Task: estimate the DFT (LDA) result for AuC2GeMo4 in P-6m2.
Answer: calculated E_gap 0.00 eV